DFT results

When a neutral C atom on N's site in H-covered GaN(0001) (H on three top atoms in four, 1.05 nm² cell) is calculated with r2SCAN+rVV10 (remark: this method missed its lab check; the polar slab has an unscreened field), the energy change on moving the atom from the sixth layer to the second layer is -0.32 eV and the segregation energy from the sixth to the fourth atomic layer, negative if favourable is -0.10 eV.

We ran rev-vdW-DF2//r2SCAN+rVV10 on a neutral O atom on N's site in H-covered (0001) surface of GaN (θ_H = 0.75 ML, cell area 1.05 nm²) (remark: r2SCAN+rVV10 missed its lab check; the polar slab has an unscreened field; the reference has a trapped carrier, so it depends on that one's depth) and found that its energy change on moving the atom from the sixth layer to the second layer is -0.89 eV and its segregation energy from the sixth to the fourth atomic layer, negative if favourable is -0.32 eV.

When a neutral In atom on Ga's site in clean GaAs(111)B-2×2 (1.66 nm² cell) is calculated with HSE06-D3(BJ)//r2SCAN+rVV10 (remark: r2SCAN+rVV10 missed its lab check), the energy change on moving the atom from the sixth layer to the second layer is -0.18 eV and the segregation energy from the sixth to the fourth atomic layer, negative if favourable is -0.07 eV.

When a neutral C atom on N's site in clean InN(0001)-2×2 with In adatoms (1.30 nm² cell) is calculated with r2SCAN+rVV10 (remark: this method missed its lab check; the polar slab has an unscreened field), the energy change on moving the atom from the sixth layer to the second layer is -0.65 eV.

We ran rev-vdW-DF2//r2SCAN+rVV10 on a neutral P atom on N's site in clean GaN(0001) 2x2, Ga adatom model (slab model with a 1.05 nm² lateral cell) (remark: r2SCAN+rVV10 missed its lab check) and found that its energy change on moving the atom from the sixth layer to the second layer is -1.19 eV.

We ran HSE06-D3(BJ)//r2SCAN+rVV10 on a neutral As atom on Si's site in SiC (4H polytype, (000$\bar{1}$) face, H-covered) (simulation box cross-sectional area: 0.98 nm2) (remark: r2SCAN+rVV10 missed its lab check; a state is metallic, and so sensitive to the k-mesh; a structure isn't fully relaxed; its electronic state is in doubt) and found that its segregation energy from the sixth atomic layer to the second atomic layer (negative if favourable) is 0.23 eV.

When a neutral N atom on C's site in H-covered 4H-SiC(0001) (0.98 nm² cell) is calculated with HSE06-D3(BJ)//r2SCAN+rVV10 (remark: r2SCAN+rVV10 missed its lab check), the energy change on moving the atom from the sixth layer to the second layer is -0.07 eV and the segregation energy from the sixth to the fourth atomic layer, negative if favourable is 0.07 eV.

We ran r2SCAN+rVV10 on a neutral O atom on N's site in clean InN(0001)-2×2 with In adatoms (1.30 nm² cell) (remark: this method missed its lab check; the polar slab has an unscreened field) and found that its energy change on moving the atom from the sixth layer to the second layer is -0.83 eV and its segregation energy from the sixth to the fourth atomic layer, negative if favourable is -0.14 eV.

When a neutral P atom on Si's site in 4H-SiC (000$\bar{1}$) surface with all dangling bonds capped by H (slab model with a 0.98 nm² lateral cell) is calculated with RPBE//r2SCAN+rVV10 (remark: r2SCAN+rVV10 missed its lab check; its electronic state is in doubt), the energy change on moving the atom from the sixth layer to the second layer is 0.14 eV and the segregation energy from the sixth to the fourth atomic layer, negative if favourable is 0.03 eV.

When a neutral In atom on Ga's site in H-covered (000$\bar{1}$) surface of GaN (θ_H = 0.75 ML, cell area 1.05 nm²) is calculated with ωB97M-V//r2SCAN+rVV10 (remark: r2SCAN+rVV10 missed its lab check), the energy change on moving the atom from the sixth layer to the second layer is -0.06 eV and the segregation energy from the sixth to the fourth atomic layer, negative if favourable is -0.08 eV.

When a neutral Al atom on Si's site in 4H-SiC (000$\bar{1}$) surface with all dangling bonds capped by H (slab model with a 0.98 nm² lateral cell) is calculated with HSE06-D3(BJ)//r2SCAN+rVV10 (remark: r2SCAN+rVV10 missed its lab check), the energy change on moving the atom from the sixth layer to the second layer is 0.18 eV and the segregation energy from the sixth to the fourth atomic layer, negative if favourable is -0.03 eV.

We ran RPBE//r2SCAN+rVV10 on a neutral S atom on C's site in H-covered 4H-SiC(0001) (0.98 nm² cell) (remark: r2SCAN+rVV10 missed its lab check) and found that its energy change on moving the atom from the sixth layer to the second layer is -0.58 eV and its segregation energy from the sixth to the fourth atomic layer, negative if favourable is -0.14 eV.

When a neutral As atom on N's site in clean GaN(0001) 2x2, Ga adatom model (slab model with a 1.05 nm² lateral cell) is calculated with HSE06-D3(BJ)//r2SCAN+rVV10 (remark: r2SCAN+rVV10 missed its lab check), the energy change on moving the atom from the sixth layer to the second layer is -1.70 eV.

When a neutral Al atom on Ga's site in bare (111)B face of GaAs reconstructed with 2×2 periodicity (slab model with a 1.66 nm² lateral cell) is calculated with RPBE//r2SCAN+rVV10 (remark: r2SCAN+rVV10 missed its lab check), the energy change on moving the atom from the sixth layer to the second layer is 0.02 eV and the segregation energy from the sixth to the fourth atomic layer, negative if favourable is 0.00 eV.